Computed values

Formula	Case	Method	Remark	Result
In-Ga-Zn oxide (amorphous, 3:1:1 metal atomic ratio)	O atom (bonded to 2 In and 1 Zn; 3.55 Å from the defect) at an O vacancy (charge +2; the missing O was bonded to 2 In and 1 Zn; nearest metals In at 2.6 Å, In at 2.6 Å, Zn at 2.9 Å, Ga at 3.1 Å and In at 3.5 Å)	r²SCAN	not checked against measurements; a learned potential made the glass; includes a lasting rearrangement of the glass; without the cell's charged background, about 0.2 eV higher per unit of positive charge; with the core hole its sign may differ	initial-state chemical shift of the O 1s binding energy from its mean in the defect-free film -0.49 eV; O 1s binding energy shift without final-state effects, relative to the same atom in the absence of the defect 0.05 eV
intermediate in the aqueous cleavage of the Zn-O bond of Zn(OH)(H2O)2-OGa(OH)2(H2O) (a cluster model of an oxide of In, Ga, Zn or Sn, such as IGZO or ITO) by F⁻	3 further explicit waters, etchant at 1 mol/L, a path on which the metal first binds the new group; at this point: with the bond whole and a new group other than water on the metal	B3LYP-D4/C-PCM	-	r(Zn–O_leaving) 2.037 Å; length of the new Zn-F bond 1.922 Å; angle of the new bond relative to the bond to the leaving group 104 °